short-circuited RuO2(100)/Hf0.5Zr0.5O2(001)/RuO2(100) capacitor with a polar Pca2_1 film and O-terminated electrodes, 8 cation planes thick, ordered alloy, rutile RuO2 strained to fit the film, abrupt single-domain model, polarization counted from cubic fluorite, polarized from bottom to top, with one O moved from the film's outermost layer into the electrode at the top interface, one per 79 Å², neutral cell by r2SCAN+rVV10 (remark: not checked against measurements; the film became distorted at an interface) -> Bader electron transfer from the defect to the bottom electrode atoms 0.09, defect-induced change in total Bader electron population of the top electrode's host atoms 0.06, QTAIM charge of the moved O -0.66 e, d_pen of the moved O past the electrode's first metal plane 1.99 Å
short-circuited TiN(111)/Hf0.5Zr0.5O2(001)/TiN(111) capacitor with a polar Pca2_1 film and Ti-terminated electrodes, 8 cation planes thick, ordered alloy, rock-salt TiN strained to fit the film, abrupt single-domain model, polarization counted from cubic fluorite, polarized from bottom to top, with one O moved from the film's outermost layer into the electrode at the top interface, one per 79 Å², neutral cell by r2SCAN+rVV10 (remark: not checked against measurements; an electrode reconstructed; the defect may be spread over several sites; the film became distorted at an interface) -> Bader electron transfer from the defect to the bottom electrode atoms 0.04, defect-induced change in total Bader electron population of the top electrode's host atoms -0.56, QTAIM charge of the moved O -1.45 e, d_pen of the moved O past the electrode's first metal plane 1.06 Å